Computed values

formula; space group; case; functional; result
Sc2NbVIr4Sb4; I-4; -; r²SCAN with the gap of HSE06, with independent particles; "film extinction coefficient at 365 nm 2.27; film RI at 365 nm 4.17"
HgTiO3 (mercury titanate); R-3c; -; hybrid DFT (HSE06); assured hole DOS mass mdh calculated with the HSE06 hybrid functional 2.84 m_0
GaVO4 (gallium orthovanadate); C2/m; -; r²SCAN+U; static dielectric constant 11.6
Sc3As2Te; P63/mmc; (0001) surface; DFT (r2SCAN); γ_surf 1.00 J/m2
Tl3AlSi2Te6; P-31c; temperature: 600, bands: hse06, carriers: electrons, doping: 19; strained cells' stresses (r²SCAN+rVV10); P-wave modulus M as provided to AMSET 49 GPa
FeNi8; Cmmm; -; DFT (r2SCAN); magnetic moment per atom 0.99 μB per atom
TiMoRu2; Fm-3m; (331) surface; DFT-PBEsol; γ_surf 2.34 J/m2
ordered GeSe0.875S0.125; P-1; -; r²SCAN+rVV10; heat of formation -0.22 eV per atom